We ran HISS on interstitial hydrogen near the interfaces of a Hf0.5Zr0.5O2/SiO2 bilayer dielectric on Si(001) (2.8 Å into the amorphous SiO2 from interface 3, the second interface of SiO2 with Hf0.5Zr0.5O2, bonded to 1 O at charge +1, bonded to 1 Si at charge -1) (remark: one site in one model; includes a wider rearrangement of the stack; the same calculation in HSE06 missed its lab check) and found that its defect level (+1/-1) above E_V of silicon is 0.94 eV.